| formula | symmetry | case | theory | remark | result |
|---|---|---|---|---|---|
| Mo₂RuB₂ | Pnnm, no. 58 | Cr in dilute solid solution | r²SCAN | it replaces Mo | heat of solution ΔH_sol at the solubility limit 0.13 eV; volume change -3.1 Å³ per solute atom; solute magnetic moment 1.7 Bohr magnetons |
| MoTe₂ | P2₁/m, no. 11 | Ag in dilute solid solution | r2SCAN+rVV10 | it replaces Te | heat of solution ΔH_sol at the solubility limit 1.33 eV; volume change -5.0 Å³ per solute atom |
| BaNi₂Ge₂ | Pnma, no. 62 | Ga in dilute solid solution | r²SCAN | it replaces Ge | heat of solution ΔH_sol at the solubility limit 0.12 eV; volume change 2.7 Å³ per solute atom |
| CePd₂Si₂ | I4/mmm, no. 139 | As in dilute solid solution | r²SCAN | it replaces Si | heat of solution ΔH_sol at the solubility limit 0.57 eV; volume change 3.7 Å³ per solute atom |
| Mn₆Ge₂B | P6̄2m, no. 189 | Zr in dilute solid solution | r²SCAN | it replaces Mn | heat of solution ΔH_sol at the solubility limit 0.91 eV; volume change 6.5 Å³ per solute atom; solute magnetic moment -0.4 Bohr magnetons |
| Tb₄Sb₃ | I4̄3d, no. 220 | Mg in dilute solid solution | r2SCAN+rVV10 | it replaces Sb | heat of solution ΔH_sol at the solubility limit 0.86 eV; volume change 3.1 Å³ per solute atom |
| HfTe₃ | P2₁/m, no. 11 | Mn in dilute solid solution | r2SCAN+rVV10 | it replaces Hf | heat of solution ΔH_sol at the solubility limit 1.01 eV; volume change -1.5 Å³ per solute atom; solute magnetic moment 4.0 Bohr magnetons |
| Nb2AlC MAX phase | P63/mmc | dilute O solute on C's site | r²SCAN | - | heat of solution ΔH_sol at the solubility limit 2.78 eV; volume change -0.2 Å³ per solute atom |
| NiPd₂Te₂ | Ibam, no. 72 | Si in dilute solid solution | r²SCAN | it replaces Te | heat of solution ΔH_sol at the solubility limit 1.31 eV; volume change -7.8 Å³ per solute atom |
| B27-TiB | - | dilute O_B defect | r²SCAN | - | heat of solution ΔH_sol at the solubility limit 2.49 eV; volume change 0.6 Å³ per solute atom |
| orthorhombic MnAl₆ | - | Ca in dilute solid solution | r²SCAN | it replaces Al | heat of solution ΔH_sol at the solubility limit 1.99 eV; volume change 19.0 Å³ per solute atom |
| L12 TiAl₃ | Pm3̄m, no. 221 | Bi in dilute solid solution | r²SCAN | it replaces Al | heat of solution ΔH_sol at the solubility limit 2.75 eV; volume change 14.1 Å³ per solute atom |
| ζ-Mn₂N | - | Cu in dilute solid solution | r²SCAN | it replaces Mn | heat of solution ΔH_sol at the solubility limit 1.47 eV; volume change -0.6 Å³ per solute atom |
| Zr3Zn3N | Fd-3m | dilute O solute on N's site | r²SCAN | - | heat of solution ΔH_sol at the solubility limit 0.02 eV; volume change 0.2 Å³ per solute atom |
| fluorite-type CoSi₂ | Fm3̄m, no. 225 | Ge in dilute solid solution | r²SCAN | it replaces Si | heat of solution ΔH_sol at the solubility limit 0.53 eV; volume change 2.8 Å³ per solute atom |
| Ti3AlC | Pm-3m | dilute Fe solute | r²SCAN | it replaces Al | heat of solution ΔH_sol at the solubility limit 0.75 eV; volume change -1.5 Å³ per solute atom; solute magnetic moment 2.8 Bohr magnetons |